DFT results

Compound & Symmetry & Theory & Result \\
\hline
Zr2Co2Ga & Immm & DFT-r2SCAN & modulus of rigidity 55.3 GPa; Young's modulus 147 GPa; Poisson ratio (ν) 0.33; mass per unit volume 7.69 g/cm^3; bulk modulus under hydrostatic loading 142 GPa; elastic anisotropy index Aᵁ 0.41 \\
monoclinic Bi$_{2}$Pd$_{3}$O$_{8}$ & C2/m & DFT-r2SCAN & Pugh's ratio B/G 5.31; longitudinal wave velocity 4.59 km s⁻¹; transverse speed of sound 1.78 km s⁻¹; Debye velocity 2.02 km s⁻¹; θ$_{Debye}$ 251 K; minimum phonon thermal conductivity 0.79 W/(m·K) \\
MgPd5Al & P4/mmm & DFT-r2SCAN & ε′(633 nm) -3.4; imaginary relative permittivity (2nk) at 633 nm 19 \\
Nb2CuIn & P4/mmm & DFT-r2SCAN & In 5p electron count per atom (filled states) 2.4; mean energy of the filled indium 5p states measured from the Fermi level -2.83 eV \\
SrMgTe2 & Pnma & r²SCAN+rVV10 & Mg–Te nearest-neighbor distance 2.73 Å; Sr–Te nearest-neighbor distance 3.17 Å \\
orthorhombic K$_{2}$NaTlAs$_{2}$ & Ibam & r²SCAN+rVV10 & CBM effective mass 0.65 mₑ \\
Gd3AgSiS7 & P63 & DFT-r2SCAN & V$_{zz}$(Ag) 16.8 ×10²¹ V/m²; asymmetry parameter of the electric field gradient at Ag 0.00; V$_{zz}$(Gd) -9.66 ×10²¹ V/m²; asymmetry parameter of the electric field gradient at Gd 0.61; magnitude of the Gd quadrupole coupling constant 297 MHz; position of the highest-frequency peak in the gadolinium NQR spectrum 157 MHz \\
tetragonal LaZn$_{12}$ & I4/mmm & DFT-r2SCAN & 5d-projected local density of states at the Fermi level per eV per lanthanum atom 0.57; 4f-projected local density of states at the Fermi level per eV per lanthanum atom 0.083; 3d-projected local density of states at the Fermi level per eV per zinc atom 0.005 \\
VGa2Al & I-4m2 & DFT-r2SCAN & maximum ρλ over the transport axes 79.3 ×10⁻¹⁶ Ω m² \\
monoclinic Tl$_{2}$CrUSe$_{4}$ & P2/m & r²SCAN+rVV10 & on-site magnetic moment m_Cr 3.35 Bohr magnetons; on-site magnetic moment m_U 2.28 Bohr magnetons \\
tetragonal Y$_{5}$Ru$_{4}$Zn & P4/mmm & DFT-r2SCAN & ε′(633 nm) -1.6; imaginary relative permittivity (2nk) at 633 nm 14 \\
orthorhombic palladium(II) selenite & Pnma & r²SCAN shifted to the HSE06 gap & index of refraction along a at a wavelength of 589 nm 2.37; n (E ∥ b, λ = 589 nm) 2.55; c-axis refractive index at 589 nm 2.19 \\